Calculated properties

When a (10-11) grain boundary in Ru with C in hole 2 and S for its tight atom is calculated with PET-MAD (a learned potential), the segregation energy per defect is 0.0813 eV, the boundary energy is 0.596 J/m² and the excess volume is 1.19 Å.

We ran DFT (r2SCAN) on Sb for Si in plane 2 (site 1, with 4 Si as neighbours) at a contact of amorphous Ti0.50Si0.50 on Si, sample 15 and found that its volume added by the dopant is 8.19 Å³, its energy left once the dopant is taken out is 0.00011 eV and its volume change left once the dopant is taken out, in size is 0.025 Å³.

We ran PET-MAD (a learned potential) on a Σ11(113) grain boundary in Cu with C in hole 1 and O for its roomy atom and its tight atom taken out, in a 4-fold cell and found that its segregation energy per defect is -0.495 eV, its boundary energy is 0.23 J/m² and its excess volume is 0.683 Å.

We ran PET-MAD (a learned potential) on the P diffusion step along O-Si⁴⁺-O in a-SiO2 (model A, site 133, θ(Si-O-Si) = 171°, 137°) and found that its formation energy relative to the atom in crystalline Si is 3.84 eV and its energy change in the hop is -0.481 eV.

We ran a tunnelling model on HSE06 with spin–orbit coupling on substitutional Se on Ge site 7 (3 Ti, 2 Ge and 1 Si neighbors) in plane 1 of the amorphous Ti0.50(Si,Ge)0.50/Si0.5Ge0.5 contact (wide sample 3) and found that its log10 of the contact resistivity in Ω cm² is -8.90.

When the insertion of N(NH2) into ClH2Si-AsH2 is calculated with MP2 (PySCF), the binding energy of the complex is 27.81 kJ/mol, the insertion barrier is -38.54 kJ/mol and the reaction energy is -235.91 kJ/mol.

When B hopping along O-Si⁴⁺-O at a thick rough Si(001)/SiO2 interface, model C (around 25: Si-O-Si 136° and 142°) at -2.0% strain with charge +1 is calculated with hybrid DFT (HSE06), the energy change in the hop is -0.537 eV and the migration barrier is 2.86 eV.

When wide sample 1 of the Si0.5Ge0.5/amorphous Ti0.50(Si,Ge)0.50 interface with Sn in place of Si at site 1 of layer 2 (surrounded by 3 Ge and 1 Si) is calculated with a tunnelling model on r²SCAN (VASP, relaxed), the log10 of the contact resistivity in Ω cm² is -8.85.

When the S dopant occupying Si site 2 in plane 1 of an amorphous Ti0.50Si0.50 contact to Si (2 Ti and 3 Si nearest neighbors, sample 6) is calculated with r²SCAN (VASP, relaxed), the segregation energy from the bulk is -2.03 eV, the shift of the electron barrier is -0.0682 eV and the volume added by the dopant is -2.97 Å³.

We ran HSE06 with spin–orbit coupling on P for Si in the film (site 8, with 4 Ti and 5 Si as neighbours) at a contact of amorphous Ti0.50Si0.50 on Si, wide sample 4 and found that its segregation energy from the bulk is -0.784 eV and its shift of the electron barrier is 0.0606 eV.

When O/Pt/Cu/Pt(111) at -1% strain is calculated with the mean of r²SCAN and BEEF-vdW, the O adsorption energy at 1/4 ML is -0.68 eV, the O adsorption energy from 1/4 to 1/2 ML is -0.104 eV and the energy of swapping the top two layers under oxygen is -0.14 eV/atom.

We ran PET-MAD (a learned potential) on Mo Σ13(510) GB + C_i (site 1) + S_Mo (tight site) and found that its segregation energy per defect is -1.75 eV, its boundary energy is -0.528 J/m² and its excess volume is 0.790 Å.

We ran r²SCAN (VASP, relaxed, force limit: 0.01) on P for Si in plane 2 (site 1, with 3 Ge and 1 Si as neighbours) at a contact of amorphous Ti0.50(Si,Ge)0.50 on Si0.5Ge0.5, sample 4 and found that its segregation energy from the bulk is -0.568 eV, its shift of the electron barrier is -0.196 eV and its volume added by the dopant is 0.442 Å³.

We ran r²SCAN (our DFT code, on VASP's structure) on Al for Si in the film (site 11, with 7 Ti and 3 Si as neighbours) at a contact of amorphous Ti0.50(Si,Ge)0.50 on Si0.5Ge0.5, wide sample 3 and found that its segregation energy from the bulk is -0.888 eV and its shift of the electron barrier is 0.0222 eV.

When the boron interstitial at site 3 (3 Ti, 4 Ge and 1 Si neighbours) in an amorphous Ti0.50(Si,Ge)0.50 contact layer on Si0.5Ge0.5 (sample 16) is calculated with a tunnelling model on HSE06 (our DFT code, unrelaxed), the log10 of the contact resistivity in Ω cm² is -8.97.

We ran PET-MAD (a learned potential) on O hopping along Si²⁺-BH(for O)-Si⁴⁺ at a thick Si(001)/SiO2 interface, model F (across 25: Si-O-Si 159°) at +2.5% strain and found that its energy change in the hop is -0.395 eV and its migration barrier is 2.76 eV.

We ran DFT (r2SCAN) on As for Si in plane 2 (site 1, with 4 Si as neighbours) at a contact of amorphous Ti0.50Si0.50 on Si, sample 15 and found that its volume added by the dopant is 2.39 Å³, its energy left once the dopant is taken out is 0.00031 eV and its volume change left once the dopant is taken out, in size is 0.082 Å³.

We ran PET-MAD (a learned potential) on a Σ7 twist (0001) grain boundary in Ru with S for its roomy atom and S for its tight atom and found that its segregation energy per defect is -1.10 eV, its boundary energy is 0.297 J/m² and its excess volume is 0.654 Å.

We ran PET-MAD (a learned potential) on oxygen on a monolayer of Cu on Ir(111) and found that its O adsorption energy at 1/4 ML is -3.01 eV, its O adsorption energy from 1/4 to 1/2 ML is -1.98 eV, its O adsorption energy from 1/2 to 1 ML is -0.57 eV and its upright O vibration at 1/4 ML is 414 cm⁻¹.

We ran PET-MAD (a learned potential, grain ang: 18, relaxed ang: 12) on a Σ5(310) grain boundary in Mo with S in hole 1 and found that its segregation energy per defect is -2.58 eV, its boundary energy is -0.997 J/m² and its excess volume is 0.748 Å.

We ran PET-MAD (a learned potential) on the Ru(11-22) GB with C_i at site 1 and found that its segregation energy per defect is -0.998 eV, its boundary energy is -0.139 J/m² and its excess volume is 0.279 Å.

We ran HSE06 (VASP, on relaxed structures) on Pt hopping along O-Si⁴⁺-O at a Si(001)/SiO2 interface, model A (around 15: Si-O-Si 140° and 139°) and found that its formation energy relative to the atom in crystalline Si is 2.89 eV and its migration barrier is 1.88 eV.

When the B-for-Si substitution at plane 2, site 1 (4-fold coordinated by Si) in a-Ti0.50Si0.50-on-Si contact sample 14 is calculated with r²SCAN (VASP, unrelaxed), the segregation energy from the bulk is -0.74 eV and the shift of the electron barrier is 0.174 eV.

We ran PET-MAD (a learned potential, unrelaxed) on the In dopant occupying Si site 3 in plane 2 of an amorphous Ti0.50Si0.50 contact to Si (1 Ti and 4 Si nearest neighbors, sample 19) and found that its segregation energy from the bulk is -0.485 eV.